DFT results

TcGaAl (space group P3212), (0001) surface / r2SCAN (remark: on (0001), next to Tc) / CH4 dissociation barrier starting from the gas-phase molecule at the r2SCAN level 0.47 eV / energy barrier for CH4 dissociation from the molecularly adsorbed state (r²SCAN) 0.64 eV / r2SCAN transition-state energy for CH4 dissociation 0.47 eV / r2SCAN final-state (FS) energy of CH4 split into neighbouring adsorbates 0.07 eV